With r2SCAN+rVV10, we obtain for a surface Ru atom (bonded to 9 Ru, and to S of the adsorbate; level with the adsorbate-free surface's top heavy atom) beside reacted MeSO3H (split into CH3O2S (on Ru) and OH (on Ru)) on pristine Ru(0001) (0.99 nm⁻² coverage) (remark: other products may be lower) a shortest bond length Ru-Ru of 2.62 Å, a longest bond length Ru-Ru of 2.76 Å and a bond length Ru-S (to the adsorbate) of 2.26 Å.